DFT (r2SCAN) gives 47HfO2–20.5Al2O3–32.5SiO2 glass (mol%) (remark: a learned potential made the glass) a static dielectric constant of 10.074.
DFT (r2SCAN) predicts that 65Al2O3-35La2O3 glass (mol%) (remark: a learned potential made the glass) has a static dielectric constant of 15.913.
DFT (r2SCAN) gives 64SiO2–27MgO–9TiO2 glass (mol%) (remark: a learned potential made the glass) a static dielectric constant of 6.663.
DFT (r2SCAN) predicts that amorphous Si69Al25B6 oxide (remark: a learned potential made the glass) has a static dielectric constant of 4.363.
DFT (r2SCAN) predicts that amorphous Ti53Ga30Si17 oxide (remark: a learned potential made the glass) has a static dielectric constant of 16.470.
DFT (r2SCAN) predicts that 46Nb2O5–42.3SiO2–11.7TiO2 glass (mol%) (remark: a learned potential made the glass) has a static dielectric constant of 16.393.
DFT (r2SCAN) predicts that amorphous Si38Ge22Te40 (remark: a learned potential made the glass) has a static dielectric constant of 16.299.
DFT (r2SCAN) gives Si28.1Zr7.7Ca2.7O35.6N25.8 glass (remark: a learned potential made the glass) a static dielectric constant of 9.727.
DFT (r2SCAN) predicts that 47.1Ta2O5–32.4ZrO2–20.6SiO2 glass (mol%) (remark: a learned potential made the glass) has a static dielectric constant of 15.616.
DFT (r2SCAN) predicts that 33.3Ta2O5–66.7ZrO2 glass (mol%) (remark: a learned potential made the glass) has a static dielectric constant of 21.719.
DFT (r2SCAN) predicts that Si37Ge29Te34 glass (remark: a learned potential made the glass) has a static dielectric constant of 19.207.
DFT (r2SCAN) predicts that 74.5ZnO-19.1SnO2-6.4In2O3 glass (mol%) (remark: a learned potential made the glass) has a static dielectric constant of 14.091.
DFT (r2SCAN) predicts that Ge49Se29Te17S5 glass (remark: a learned potential made the glass) has a static dielectric constant of 23.680.
DFT (r2SCAN) predicts that amorphous Si53N26H13O8 at 2.185 g/cm³ (remark: a learned potential made the glass) has a static dielectric constant of 10.267.
DFT (r2SCAN) predicts that amorphous Al60Zr33Si7 oxynitride with 40% N (remark: a learned potential made the glass) has a static dielectric constant of 14.551.
DFT (r2SCAN) predicts that 86.4ZrO2–9.7Ga2O3–4Nb2O5 glass (mol%) (remark: a learned potential made the glass) has a static dielectric constant of 21.608.
DFT (r2SCAN) predicts that 57.1In2O3-33.3Ga2O3-9.5SnO2 glass (mol%) (remark: a learned potential made the glass) has a static dielectric constant of 15.748.
DFT (r2SCAN) gives amorphous Si92Y8 oxide (remark: a learned potential made the glass) a static dielectric constant of 4.569.
DFT (r2SCAN) predicts that Si68N24O8 glass (density 2.502 g/cm³) (remark: a learned potential made the glass) has a static dielectric constant of 12.880.
DFT (r2SCAN) gives 33WO3–67TeO2 glass (mol%) (remark: a learned potential made the glass) a static dielectric constant of 23.224.
DFT (r2SCAN) predicts that amorphous B65La23Si12 oxynitride with 10% N (remark: a learned potential made the glass) has a static dielectric constant of 9.567.
DFT (r2SCAN) gives As16P5Se79 glass (remark: a learned potential made the glass) a static dielectric constant of 9.885.
DFT (r2SCAN) gives Al0.65Y0.27Si0.08O1.299N0.161 glass (remark: a learned potential made the glass) a static dielectric constant of 10.504.
DFT (r2SCAN) gives 59TiO2-41SiO2 glass (mol%) (remark: a learned potential made the glass) a static dielectric constant of 11.235.
DFT (r2SCAN) gives 76.5SiO2–23.5B2O3 glass (mol%) (remark: a learned potential made the glass) a static dielectric constant of 3.652.
DFT (r2SCAN) gives 68SiO2–32MgO glass (mol%) (remark: a learned potential made the glass) a static dielectric constant of 5.848.
DFT (r2SCAN) predicts that 81.9SnO2-14.5ZnO-3.6In2O3 glass (mol%) (remark: a learned potential made the glass) has a static dielectric constant of 15.409.
DFT (r2SCAN) predicts that 43.1In2O3-46.2SnO2-10.8Ga2O3 glass (mol%) (remark: a learned potential made the glass) has a static dielectric constant of 14.868.
DFT (r2SCAN) predicts that Ge34Te45S21 glass (remark: a learned potential made the glass) has a static dielectric constant of 20.624.
DFT (r2SCAN) predicts that amorphous Ga46Zn32Mg22 oxide (remark: a learned potential made the glass) has a static dielectric constant of 11.167.
DFT (r2SCAN) predicts that 82.4TiO2–17.6Nb2O5 glass (mol%) (remark: a learned potential made the glass) has a static dielectric constant of 25.648.
DFT (r2SCAN) gives amorphous Sn58Ga25Zn17 oxide (remark: a learned potential made the glass) a static dielectric constant of 13.177.